Computed values

r²SCAN run on Ti3InN in C2/m, (100) surface, 13.3 Å film finished: surface energy = 1.7 J/m^2
r²SCAN run on Ti3Co2Au3 in P-62m, (10-10) surface, 17.6 Å thick film finished: D(E) averaged from about 0.2 eV below to about 0.2 eV above EF = 0.801 states/eV per atom
HSE06 run on YbNi2 in Fd-3m, neutral Yb vacancy, 24-atom cell (remark: doubtful) finished: D(E) averaged from about 0.4 eV below to about 0.4 eV above EF = 0.495 states/eV per atom
LDA run on Ba5P4 in Cmce, (001) surface, 16.7 Å thick film (remark: doubtful: it includes the strain energy of another functional's geometry) finished: surface energy = 0.5 J/m^2
r²SCAN-L run on CrNi5 in P4/mmm (remark: doubtful: it includes the strain energy of another functional's geometry) finished: E_form = 0.0 eV per atom
r²SCAN run on Fe5Pt6Ni in Cmmm, neutral point defect Vac(Fe) (site 2 of 3), 36-atom simulation cell finished: D(E) averaged from about 0.4 eV below to about 0.4 eV above EF = 0.576 states/eV per atom, degree of spin polarisation around EF = -51.10 %, net spin magnetic moment per cell = 55.83 Bohr magnetons, maximum local spin moment = 3.471 Bohr magnetons
PBEsol run on Co2SnGe in P21/c, (001) surface, 8.1 Å film finished: D(E) averaged from about 0.2 eV below to about 0.2 eV above EF = 1.055 states/eV per atom
PBEsol run on Si3Ge2Sn in Cm, (010) surface, 6.0 Å film, hydrogen-capped finished: γ (relative to bulk and molecular H2) = 0.243 J/m^2